Calculated properties

HSE run on InCr2V2Te8 (Imm2) finished: computed E_gap = 0.00 eV
r²SCAN run on Mn2AlSi (Pmmm) finished: volume scaling exponent of the magnetic moment = 1.13, bulk modulus B = 114 GPa
r²SCAN run on YCoGa2 (Pnma) finished: number of 4p electrons per gallium atom in filled states = 2.3, band center ε_4p − E_F of occupied Ga states = -3.12 eV
r²SCAN run on Sr2Pt4Zn3In (P-4m2) finished: number of 5p electrons per indium atom in filled states = 2.4, band center ε_5p − E_F of occupied In states = -3.45 eV
r²SCAN+rVV10 run on C12H18O5 (Pc) finished: minimum hydrogen–oxygen bond distance d_min = 0.99 Å, minimum carbon–hydrogen bond distance d_min = 1.09 Å, minimum carbon–oxygen bond distance d_min = 1.21 Å, shortest C–C distance = 1.49 Å
r²SCAN+U+rVV10 run on CoPuBr6 (C2/m) finished: conduction-band effective mass = 35.00 m_e
r²SCAN+U+rVV10 run on CoTcO4Cl (P-1) finished: electron effective mass m_e* at 10° to [01−1] = 3.8 m_e, electron effective mass m_e* at 18° to [1−10] = 12 m_e, electron effective mass m_e* at 15° to [111] = 13 m_e
r²SCAN run on Cs2RbF3 (I4/mmm) finished: DOS effective mass m_d* of the conduction band = 0.45 m_e, effective conduction band density of states (300 K) = 7.5e+18 cm^-3, spacing of the two lowest CBs = 0.47 eV, hole effective mass = 2.2 m_e, density of states effective mass of holes = 7.2 m_e, hole effective density of states (Nv) at 300 K = 4.9e+20 cm^-3